DFT results

- a shorted capacitor of polar (Pca21) Hf0.5Zr0.5O2 (111) between Ru(0001) electrodes, 6 cation planes thick, ordered alloy, hcp Ru strained to fit the film, abrupt single-domain model, polarization counted from cubic fluorite, with Pt in place of the metal of the electrode's first plane at its top interface, polarized toward the top interface, at the interface that the polarization points away from: r2SCAN+rVV10 (remark: not checked against measurements) areal density of contacts between hafnium in the film and ruthenium in the electrode 15.5 per nm², minimum Hf(film)–Ru(electrode) interatomic distance d_min 2.99 Å, ⟨d⟩ of Hf(film)–Ru(electrode) contacts 3.43 Å